DFT results

compound & symmetry & theory & volume [Å³/atom] \\
\hline
CeRhAsO & P4/nmm & r2SCAN & 17.4 \\
Sr2AgSbO6 & P21/c & r2SCAN & 14.2 \\
Ca(OH)Cl & P3m1 & r2SCAN+rVV10 & 15.9 \\
YPdAu2 & Pmmn & r2SCAN & 18.8 \\
LiAg2VO4 & I-4 & r2SCAN & 13.1 \\
Ca2ErRuO6 & P21/c & r2SCAN & 12.6 \\
Fr2TlCeF6 & Fm-3m & r2SCAN+U & 24.4 \\
LiNiPaSe3 & P21/m & r2SCAN & 20.9 \\
CeNdBr5 & P21/m & r2SCAN+rVV10 & 31.1 \\
ScPdSn & P-62m & r2SCAN & 19.4 \\
Y4CuAl12 & Im-3m & r2SCAN & 18.7 \\
SmDy2YN4 & P2/m & r2SCAN & 15.0 \\
AgTe2Se3 & Immm & r2SCAN+rVV10 & 24.8 \\
spinel CuFeRh4S8 & - & r2SCAN & 17.1 \\
BaGaThN3 & P21/m & r2SCAN & 18.9 \\
Rb2ThPuTe4 & P2/m & r2SCAN+rVV10 & 38.7 \\